We ran harmonic transition-state theory on RPBE//rev-vdW-DF2 on the surface reaction CH₃NH₂* → CH₃* + NH₂* on the Si termination of TiSi(210) indexed with b < c < a and found that its log₁₀ of the forward rate constant kf (s⁻¹) at 200 °C is -11.3, its log₁₀ of the forward rate constant kf (s⁻¹) at 300 °C is -7.1, its log₁₀ of the forward rate constant kf (s⁻¹) at 400 °C is -4.2, its lg(k_rev/s⁻¹) at 300 °C, site-normalised, unit coverages is -4.5 and its log10 of the reactive uptake coefficient per gas-surface collision at T = 300 °C is -17.4.
We ran harmonic transition-state theory on rev-vdW-DF2 on CH₃CCHC(a) → CH₂CCHC(a) + H(a) on the Ru(101̄1) facet (remark: this method missed its lab check on barriers) and found that its log₁₀ of the forward rate constant kf (s⁻¹) at 200 °C is 9.4, its log₁₀ of the forward rate constant kf (s⁻¹) at 300 °C is 9.9, its log₁₀ of the forward rate constant kf (s⁻¹) at 400 °C is 10.4 and its lg(k_rev/s⁻¹) at 300 °C, site-normalised, unit coverages is 7.0.
When the reaction Ni(dmap)* + H* → Ni* + Hdmap* on Ni(111) (Hdmap: 1-dimethylamino-2-propanol, dmap: 1-dimethylamino-2-propoxide) is calculated with harmonic transition-state theory on optB88-vdW//rev-vdW-DF2 (remark: the same calculation in rev-vdW-DF2 missed its lab check on barriers), the log10 of the forward rate coefficient in s⁻¹ per surface site at 200 °C, for unit coverages of the reactants is -4.7, the log10 of the forward rate coefficient in s⁻¹ per surface site at 300 °C, for unit coverages of the reactants is -1.6, the log10 of the forward rate coefficient in s⁻¹ per surface site at 400 °C, for unit coverages of the reactants is 0.5 and the lg(k_rev/s⁻¹) at 300 °C, site-normalised, unit coverages is 8.3.
When the COOH* → CO* + OH* reaction on aluminum-terminated γ-TiAl(110) is calculated with harmonic transition-state theory on RPBE//rev-vdW-DF2, the log₁₀ of the forward rate constant kf (s⁻¹) at 200 °C is 13.0, the log₁₀ of the forward rate constant kf (s⁻¹) at 300 °C is 13.1, the log₁₀ of the forward rate constant kf (s⁻¹) at 400 °C is 13.1 and the lg(k_rev/s⁻¹) at 300 °C, site-normalised, unit coverages is -0.1.
When the reaction CH3N(CH3)CH2C(CH2)O* → CH3N(CH3)CHC(CH2)O* + H* on Cu(111) is calculated with harmonic transition-state theory on rev-vdW-DF2 (remark: this method missed its lab check on barriers), the log₁₀ of the forward rate constant kf (s⁻¹) at 200 °C is 6.5, the log₁₀ of the forward rate constant kf (s⁻¹) at 300 °C is 7.9, the log₁₀ of the forward rate constant kf (s⁻¹) at 400 °C is 8.9 and the lg(k_rev/s⁻¹) at 300 °C, site-normalised, unit coverages is 9.4.
When the reaction chain-C6* → CCCCC* + C* on Ru/Si-terminated CsCl-type RuSi(110) (chain-C6: a chain of bare carbon atoms) is calculated with harmonic transition-state theory on optB88-vdW//rev-vdW-DF2 (remark: the same calculation in rev-vdW-DF2 missed its lab check on barriers; the surface itself rearranges; a much lower path may exist), the log₁₀ of the forward rate constant kf (s⁻¹) at 200 °C is -7.4, the log₁₀ of the forward rate constant kf (s⁻¹) at 300 °C is -3.8, the log₁₀ of the forward rate constant kf (s⁻¹) at 400 °C is -1.3 and the lg(k_rev/s⁻¹) at 300 °C, site-normalised, unit coverages is 2.1.
When Mo(C₆H₆)₂* dissociation into Mo(C₆H₆)* and C₆H₆* on H-precovered Mo(110) (11.4 H/nm²) (supercell area of 1.75 nm²) is calculated with harmonic transition-state theory on r2SCAN+rVV10//rev-vdW-DF2 (remark: the same calculation in rev-vdW-DF2 missed its lab check on clean surfaces' barriers; DFT didn't follow the whole path; may be too fast, as any rise to the separated fragments isn't counted), the log₁₀ of the forward rate constant kf (s⁻¹) at 200 °C is 0.3, the log₁₀ of the forward rate constant kf (s⁻¹) at 300 °C is 2.4 and the log₁₀ of the forward rate constant kf (s⁻¹) at 400 °C is 3.8.
When the splitting of SiCl₃N(CH₃)₂* into N(CH₃)₂* and SiCl₃* on the C54-TiSi₂(111) surface with silicon as the outermost layer is calculated with harmonic transition-state theory on rev-vdW-DF2 (remark: this method missed its lab check on barriers; only an estimate, as no saddle converged), the log₁₀ of the forward rate constant kf (s⁻¹) at 200 °C is -1.1, the log₁₀ of the forward rate constant kf (s⁻¹) at 300 °C is 1.2, the log₁₀ of the forward rate constant kf (s⁻¹) at 400 °C is 2.8, the lg(k_rev/s⁻¹) at 300 °C, site-normalised, unit coverages is -3.3 and the log10 of the reactive uptake coefficient per gas-surface collision at T = 300 °C is -11.0.
We ran harmonic transition-state theory on optB88-vdW//rev-vdW-DF2 on the reaction Al(C2H5)(Cp)* → Al(C2H5)* + (Cp)* on Al/Ni-terminated NiAl(110) (remark: the same calculation in rev-vdW-DF2 missed its lab check on barriers; no saddle was found on the path) and found that its log₁₀ of the forward rate constant kf (s⁻¹) at 200 °C is 9.3, its log₁₀ of the forward rate constant kf (s⁻¹) at 300 °C is 9.9, its log₁₀ of the forward rate constant kf (s⁻¹) at 400 °C is 10.4 and its lg(k_rev/s⁻¹) at 300 °C, site-normalised, unit coverages is 11.5.
We ran harmonic transition-state theory on rev-vdW-DF2 on the reaction CH3CH* → CH3* + CH* on Pt(111) (remark: this method missed its lab check on barriers) and found that its log₁₀ of the forward rate constant kf (s⁻¹) at 200 °C is 1.1, its log₁₀ of the forward rate constant kf (s⁻¹) at 300 °C is 3.2, its log₁₀ of the forward rate constant kf (s⁻¹) at 400 °C is 4.7 and its lg(k_rev/s⁻¹) at 300 °C, site-normalised, unit coverages is -1.3.
When CH₃CCHCCH₃(a) → CH₃CCHCCH₂(a) + H(a) on CoSi(100)-Co/Si is calculated with harmonic transition-state theory on r2SCAN+rVV10//rev-vdW-DF2 (remark: the same calculation in rev-vdW-DF2 missed its lab check on barriers; the slab's lower magnetic state isn't used), the log₁₀ of the forward rate constant kf (s⁻¹) at 200 °C is 10.5, the log₁₀ of the forward rate constant kf (s⁻¹) at 300 °C is 11.1, the log₁₀ of the forward rate constant kf (s⁻¹) at 400 °C is 11.5 and the lg(k_rev/s⁻¹) at 300 °C, site-normalised, unit coverages is 7.3.
When the reaction W(CH3C(CH2)(CH3)N)* → W* + CH3C(CH2)(CH3)N* on Si-terminated tetragonal WSi2(112) is calculated with harmonic transition-state theory on RPBE//rev-vdW-DF2 (remark: the saddle has no imaginary mode on a rigid slab; the barrier may be too low, as DFT didn't follow the whole path; a much lower path may exist; an earlier saddle may be higher), the log₁₀ of the forward rate constant kf (s⁻¹) at 200 °C is -9.7, the log₁₀ of the forward rate constant kf (s⁻¹) at 300 °C is -5.9, the log₁₀ of the forward rate constant kf (s⁻¹) at 400 °C is -3.3 and the lg(k_rev/s⁻¹) at 300 °C, site-normalised, unit coverages is 2.8.
When CH₂CHCHCH₂* + O* → CH₂CHCCH₂* + OH* on Ir(111) is calculated with harmonic transition-state theory on r2SCAN+rVV10//rev-vdW-DF2 (remark: the same calculation in rev-vdW-DF2 missed its lab check on barriers; a lower path, on which other bonds change too, may exist), the log10 of the forward rate coefficient in s⁻¹ per surface site at 200 °C, for unit coverages of the reactants is -3.2, the log10 of the forward rate coefficient in s⁻¹ per surface site at 300 °C, for unit coverages of the reactants is -0.4, the log10 of the forward rate coefficient in s⁻¹ per surface site at 400 °C, for unit coverages of the reactants is 1.6 and the lg(k_rev/s⁻¹) at 300 °C, site-normalised, unit coverages is -2.0.
We ran harmonic transition-state theory on RPBE//rev-vdW-DF2 on SiO* → O* + Si* on Rh(211) and found that its log₁₀ of the forward rate constant kf (s⁻¹) at 200 °C is -1.7, its log₁₀ of the forward rate constant kf (s⁻¹) at 300 °C is 0.9, its log₁₀ of the forward rate constant kf (s⁻¹) at 400 °C is 2.7, its lg(k_rev/s⁻¹) at 300 °C, site-normalised, unit coverages is 2.9 and its log10 of the reactive uptake coefficient per gas-surface collision at T = 300 °C is 0.0.
We ran harmonic transition-state theory on RPBE//rev-vdW-DF2 on the HfSi(210) surface reaction SiHOCH₃* → SiOCH₃* + H* (Si-terminated slab, cell edges b < c < a) and found that its log₁₀ of the forward rate constant kf (s⁻¹) at 200 °C is 7.9, its log₁₀ of the forward rate constant kf (s⁻¹) at 300 °C is 8.9, its log₁₀ of the forward rate constant kf (s⁻¹) at 400 °C is 9.6 and its lg(k_rev/s⁻¹) at 300 °C, site-normalised, unit coverages is 11.5.
When the surface reaction SiCl₃CH₃_ads → CH₃_ads + SiCl₃_ads on CoSi₂(111), Si termination is calculated with harmonic transition-state theory on RPBE//rev-vdW-DF2 (remark: a structure isn't fully relaxed; the reactant is unbound in this method, so this means little), the log₁₀ of the forward rate constant kf (s⁻¹) at 200 °C is -7.5, the log₁₀ of the forward rate constant kf (s⁻¹) at 300 °C is -3.9 and the log₁₀ of the forward rate constant kf (s⁻¹) at 400 °C is -1.4.
We ran harmonic transition-state theory on optB88-vdW//rev-vdW-DF2 on the reaction CH3Cl* → CH3* + Cl* on Ni-terminated δ-Ni2Si(100) (axes b < a < c) (remark: the same calculation in rev-vdW-DF2 missed its lab check on barriers) and found that its log₁₀ of the forward rate constant kf (s⁻¹) at 200 °C is 5.2, its log₁₀ of the forward rate constant kf (s⁻¹) at 300 °C is 6.4, its log₁₀ of the forward rate constant kf (s⁻¹) at 400 °C is 7.3, its lg(k_rev/s⁻¹) at 300 °C, site-normalised, unit coverages is -1.8 and its log10 of the reactive uptake coefficient per gas-surface collision at T = 300 °C is -2.1.
When the conversion of Ta(NH₃)I₄* to Ta(NH₂)(HI)I₃* on N-terminated ε-TaN(101̄1) is calculated with harmonic transition-state theory on r2SCAN+rVV10//rev-vdW-DF2 (remark: the same calculation in rev-vdW-DF2 missed its lab check on barriers; only an estimate, as no saddle converged), the log₁₀ of the forward rate constant kf (s⁻¹) at 200 °C is -7.1, the log₁₀ of the forward rate constant kf (s⁻¹) at 300 °C is -3.6, the log₁₀ of the forward rate constant kf (s⁻¹) at 400 °C is -1.0 and the log10 kb(300 °C) in s⁻¹, backward reaction is 5.6.
When the reaction Al(C2H5)F2* → AlF2* + C2H5* on Al-terminated Al3Ti(110) is calculated with harmonic transition-state theory on optB88-vdW//rev-vdW-DF2 (remark: the same calculation in rev-vdW-DF2 missed its lab check on barriers), the log₁₀ of the forward rate constant kf (s⁻¹) at 200 °C is 7.0, the log₁₀ of the forward rate constant kf (s⁻¹) at 300 °C is 7.9, the log₁₀ of the forward rate constant kf (s⁻¹) at 400 °C is 8.6, the lg(k_rev/s⁻¹) at 300 °C, site-normalised, unit coverages is 11.8 and the log10 of the reactive uptake coefficient per gas-surface collision at T = 300 °C is 0.0.
When the surface reaction CH₃NH₂_ads → CH₃_ads + NH₂_ads on NbSi₂(101̄2), Si termination is calculated with harmonic transition-state theory on RPBE//rev-vdW-DF2 (remark: the surface itself rearranges), the log₁₀ of the forward rate constant kf (s⁻¹) at 200 °C is -0.7, the log₁₀ of the forward rate constant kf (s⁻¹) at 300 °C is 1.9 and the log₁₀ of the forward rate constant kf (s⁻¹) at 400 °C is 3.8.
We ran harmonic transition-state theory on r2SCAN+rVV10//rev-vdW-DF2 on the reaction Sc(C2H4)Cp2* → ScCp2* + C2H4* on Al/Sc-terminated Al3Sc(111) (remark: the same calculation in rev-vdW-DF2 missed its lab check on barriers; an earlier saddle may be higher; no saddle was found on the path) and found that its log₁₀ of the forward rate constant kf (s⁻¹) at 200 °C is 11.3, its log₁₀ of the forward rate constant kf (s⁻¹) at 300 °C is 11.7, its log₁₀ of the forward rate constant kf (s⁻¹) at 400 °C is 11.9 and its lg(k_rev/s⁻¹) at 300 °C, site-normalised, unit coverages is 8.1.
We ran harmonic transition-state theory on r2SCAN+rVV10//rev-vdW-DF2 on the H-elimination step cyclo[C(CHCH₃)CHCHCHCH]* → cyclo[C(CHCH₃)CCHCHCH]* + H* on a NiSi(111) slab with Ni/Si termination (remark: the same calculation in rev-vdW-DF2 missed its lab check on barriers; the surface itself rearranges) and found that its log₁₀ of the forward rate constant kf (s⁻¹) at 200 °C is -2.5, its log₁₀ of the forward rate constant kf (s⁻¹) at 300 °C is 0.0, its log₁₀ of the forward rate constant kf (s⁻¹) at 400 °C is 1.8, its lg(k_rev/s⁻¹) at 300 °C, site-normalised, unit coverages is -4.2 and its log10 of the reactive uptake coefficient per gas-surface collision at T = 300 °C is 0.0.
We ran harmonic transition-state theory on r2SCAN+rVV10//rev-vdW-DF2 on the elementary step SiI₃CH₂CHCH₂* + * → SiI₂CH₂CHCH₂* + I* on NiSi₂(111) with Si termination (remark: the same calculation in rev-vdW-DF2 missed its lab check on barriers) and found that its log₁₀ of the forward rate constant kf (s⁻¹) at 200 °C is 6.6, its log₁₀ of the forward rate constant kf (s⁻¹) at 300 °C is 7.7, its log₁₀ of the forward rate constant kf (s⁻¹) at 400 °C is 8.5, its lg(k_rev/s⁻¹) at 300 °C, site-normalised, unit coverages is -3.6 and its log10 of the reactive uptake coefficient per gas-surface collision at T = 300 °C is -0.3.
We ran harmonic transition-state theory on optB88-vdW//rev-vdW-DF2 on the surface reaction MoOCl₄* + Si* → MoOCl₃* + SiCl* on the Si-terminated Mo₅Si₃(110) surface (remark: the same calculation in rev-vdW-DF2 missed its lab check on barriers) and found that its log10 of the forward rate coefficient in s⁻¹ per surface site at 200 °C, for unit coverages of the reactants is 4.3, its log10 of the forward rate coefficient in s⁻¹ per surface site at 300 °C, for unit coverages of the reactants is 5.9 and its log10 of the forward rate coefficient in s⁻¹ per surface site at 400 °C, for unit coverages of the reactants is 7.0.